Simulation summary

At the DFT (r2SCAN) level, ScNiRhGe₃ (I4/mmm, #139) shows a formation energy from the elements of -0.60 eV/atom. According to r2SCAN shifted to the HSE06 gap, TlBeInF₄ (P2₁/m, #11) has a n(0) of 2.00, a high-frequency relative permittivity of 3.99, a n at 589 nm of 2.20, a birefringence in the long-wavelength limit of 0.346, a birefringence value (Δn) at λ = 589 nm of 0.668 and an absorption threshold for vertical transitions at α = 1 μm⁻¹ of 2.84 eV. At the DFT (r2SCAN) level, YPd₆O₈ (Fm3̄m, #225) shows a shear modulus of 33.5 GPa, a Young modulus of 93.9 GPa, a Poisson's ratio (μ) of 0.40, a density of 6.44 g/cm³, a B of 157 GPa and a Ranganathan–Ostoja-Starzewski anisotropy index of 0.20. At the hybrid DFT (HSE06) level, Ac₃FeGa₂O₉ (P3̄m1, #164) shows a largest absolute integrated magnetization in any Fe atomic sphere of 4.01 μ_B.